First-principles data

crystal & symmetry & system & functional & remark & ³³S quadrupolar coupling constant C_Q [MHz] & Voronoi spin population of the atom [electrons] \\
\hline
diamond cubic Si & Fd-3m & S on Si's site next to interstitial C, charge +1, spin 1/2, about Cs symmetry, nucleus: S with 1 C at 1.74 Å and 2 Si at 2.26 Å, part of the defect, 1.74 Å from the atom with the most spin & PBEsol on HSE06 geometries & another electronic state than HSE06's & 26.5 & 0.005 \\